First-principles data

Q: What does DFT-r2SCAN give for the Pd-Au-Sn compound Pd2Au3Sn2 (C2/m, #12)?
A: The ΔHf is -0.23 eV atom⁻¹.